With DFT (r2SCAN), we obtain for rocksalt yttrium(II) oxide a formation energy per atom of -2.99 eV per atom.
Calculations on Cs2RbKBr4 [R-3m] with r2SCAN+rVV10 yield a formation energy per atom of -1.99 eV per atom.
With DFT (r2SCAN), we obtain for cubic calcium zirconium hexafluoride [Fm-3m, No. 225] a formation energy per atom of -4.11 eV per atom.
With DFT (r2SCAN), we obtain for Rh₂PaB₂C [I4/mmm, No. 139] a formation energy per atom of -0.65 eV per atom.